Calculated properties

Ta4C2SeS3 (Pm)
functional: r²SCAN
remark: doubtful: it includes the strain energy of another functional's geometry
heat of formation: -1.05 eV atom⁻¹

CoFCl (P21/m), freestanding sheet, 2L
functional: PBEsol+SOC
net spin moment: 1.00 μB/atom

WRb2Br6 (111) (Fm-3m), d_slab = 17.9 Å
functional: PBEsol
DOS near E_F (about ±0.2 eV): 1.146 states/eV per atom

AlInAsSb (Pm), V_Al⁰ (site 3 of 3), 24 atoms per supercell
functional: r²SCAN
mean radial shift ⟨Δr⟩ of the defect's first neighbours (negative if inward): -0.204 Å
largest atomic shift in the host crystal: 0.250 Å

CaSeO3 (P21/c)
functional: HISS
computed width of the largest electronic gap close to E_F: 6.631 eV
computed E_LUMO − E_HOMO: 6.631 eV

MnI4 (P-1), Re_Mn, 1 out of 6
functional: HSE06
remark: doubtful: the run may have ended in a false, metastable or unconverged electronic or spin state
computed width of the largest electronic gap close to E_F: 0.212 eV
computed E_LUMO − E_HOMO: 0.212 eV
net magnetic moment of the simulation cell (spin only): 16 μB
largest local spin magnetic moment μ_spin: 4.112 μB

Ge2Si3 (C2/c), (110) surface, 9.3 Å film, hydrogen-capped
functional: HSE06
computed direct band gap: 2.792 eV

RuPS (100) (P21/c), d_slab = 10.7 Å
functional: HISS+SOC
computed band gap: 1.13 eV

Ga4In2Te3S3, freestanding sheet
functional: r²SCAN
remark: doubtful
ionization energy: 5.81 eV

PdAg3PtNb (Pm)
functional: r²SCAN
calculated density: 12.07 g cm⁻³
mean nearest-neighbour distance: 2.748 Å
average nearest-neighbor distance around Pd (CN = 12): 2.852 Å
average nearest-neighbor distance around Ag (CN = 12): 2.875 Å

VNbO4 (P2/c)
functional: HSE06
computed band gap: 2.43 eV

TiCr2 (Fd-3m), Na substituting for Ti, 1 in 8
functional: LDA
remark: doubtful: it includes the strain energy of another functional's geometry
substitution energy: 4.85 eV

Pd5AuIn3 (P63/mcm), neutral Pd vacancy (11-fold site), 36-atom cell, from the pure elements
functional: MS-PBEl
remark: doubtful: it includes the strain energy of another functional's geometry
E_f: 0.52 eV

Ti6NiAs2, (10-10) film, about 12 Å thick (on the ordered crystal's own axes), with Nb for the outermost Ti
functional: HSE06
work function Φ: 4.34 eV

ZnHgMg2S4 (100) (I-42m), d_slab = 11.3 Å
functional: r²SCAN
electron affinity (EA): 3.86 eV

Ni4CoY2Ge3 (P-4m2), Al_Ge (5-fold site), 1 out of 9
functional: LDA
DOS near E_F (about ±0.4 eV): 0.853 states/eV per atom
spin polarization near the Fermi level: -18.67 %
net magnetic moment of the simulation cell (spin only): 5.511 μB
largest local spin magnetic moment μ_spin: 1.378 μB

cubic perovskite NbBaO3, Mn_Nb, 12.5% Mn-doped
functional: PBEsol+DMFT
maximum PM-phase persistent d-shell moment: 4.796 μB
largest instantaneous d-shell magnetic moment: 4.817 μB

TaTiO4 (010) (P2/c), d_slab = 16.9 Å
functional: r2SCAN+D3(BJ)-ATM
work function Φ: 4.12 eV

Zr2Sb (100) (I4/mmm), d_slab = 10.2 Å
functional: r²SCAN
work function Φ: 3.56 eV

NbCuSn (Pnma), (001) surface, 11.8 Å film
functional: HSE06
DOS near E_F (about ±0.2 eV): 0.338 states/eV per atom

Pt2SSe3, freestanding sheet
functional: r2SCAN+rVV10
computed width of the largest electronic gap close to E_F: 1.557 eV
computed E_LUMO − E_HOMO: 1.557 eV

Ag3Zr2 (110) (I4/mmm), d_slab = 9.5 Å
functional: HSE06
DOS near E_F (about ±0.2 eV): 0.563 states/eV per atom

MgCd2Zn3Se6 (P3m1), neutral Cd vacancy (site 2 of 2), 36-atom cell
functional: PBEsol
remark: doubtful: the moment doesn't fit the electron count, so bands are partly filled on this k-mesh
net magnetic moment of the simulation cell (spin only): 0.546 μB
largest local spin magnetic moment μ_spin: 0.064 μB

Hf3Sn2S3Se7 (P3m1), Cl substituting for S (site 2 of 3), 1 in 9
functional: rVV10
substitution energy: 0.01 eV

Pd2Ti, (001)-oriented slab, ≈9 Å thick, Pd → Co substitution at the outermost Pd sites
functional: r²SCAN
remark: doubtful
work function Φ: 4.41 eV

Ti3WZn2 (P4/mmm)
functional: SG4
DOS near E_F (about ±0.4 eV): 0.895 states/eV per atom

Mo2Ta5, (001)-oriented slab, slab thickness ca. 14 Å, Miller indices {310} in the underlying cubic lattice, Hf substitution at the outermost Ta positions
functional: PBEsol
DOS near E_F (about ±0.2 eV): 1.042 states/eV per atom

ZnMg2N2 (100) (C2/m), d_slab = 13.9 Å
functional: PBEsol
computed band gap: 0.54 eV

AuBa2P, (110)-oriented slab, thickness ≈ 8 Å, indices referred to the ordered cell, Sb substituted for the outermost P
functional: PBEsol
ionization energy: 3.15 eV

PtFe4Hf (F-43m), Pt_Fe⁰, 24 atoms per supercell
functional: PBEsol
DOS near E_F (about ±0.4 eV): 0.966 states/eV per atom
spin polarization near the Fermi level: -21.37 %
net magnetic moment of the simulation cell (spin only): 28.82 μB
largest local spin magnetic moment μ_spin: 1.963 μB

Al4NiLa2Ge2 (100) (I4/mmm), d_slab = 6.3 Å
functional: LDA
computed band gap: 0.00 eV

Ni2La3Ge2 (100) (Immm), d_slab = 8.5 Å
functional: HSE06
remark: doubtful: it includes the strain energy of another functional's geometry
γ_surf: 1.14 J/m²